{"compound": "Ru2Co2NiSi10", "space_group": "C2/m", "method": "r2SCAN meta-GGA", "enthalpy of formation [eV/atom]": -0.4}